Simulation summary

reaction of [Ga(H2O)6]³⁺ with NO3⁻ in water to give [Ga(NO3)(H2O)5]²⁺ and H2O, ligand, in any protonation state: nitrate by ωB97M-V/SMD//B3LYP-D4 with 12 explicit outer waters (remark: this method missed its lab check; the method's mean absolute error on like measurements is 1.8 log units) → log10 of the binding constant at 25 °C -0.9, standard Gibbs energy of reaction at 25 °C 5.1 kJ/mol
amorphous SiO2 film surface with an areal OH density of 4.1/nm², Mo(C6H6)2 adsorbed on a full inhibitor layer of (dimethylamino)trimethylsilane (bound by SiMe3(NMe2) + H* → SiC3H9* + C2H7N; 2.8 per nm²), less one molecule per cell,, A = 1.45 nm² per cell by r²SCAN+rVV10 (remark: one patch of a glass that a learned potential made; the slab has a lower form) → shortest distance from the molecule's C to an inhibitor's H 2.67 Å, height of the precursor's Mo above the undisturbed layer's top heavy atom 1.2 Å, net Bader charge of the adsorbed molecule 0.01 e
hydroxylated anatase TiO2(001), with 4.7 terminal OH per nm² by PBEsol ΔSCF on r²SCAN+rVV10 geometries (remark: the real surface's full reconstruction is left out) → core-level O 1s binding energy (interior line, about 5 Å deep, from the vacuum level, calibrated to one measured line) 535.69 eV
clean tungsten (110) surface, reaction HfCl4 → HfCl3* + Cl* at a full inhibitor layer of methanethiol (bound by MeSH → CH3S* + ½ H2; 8.1 per nm²), 10 Pa gas pressure, 1.48 nm² cell by transition-state theory on optB88-vdW//r²SCAN+rVV10 (remark: not checked against measurements; other bonds change too; the inhibitors move aside, over an unknown barrier; with estimated vibrations) → log10 of the forward rate per site in s⁻¹, ignoring the reverse reaction (250 °C) 4.1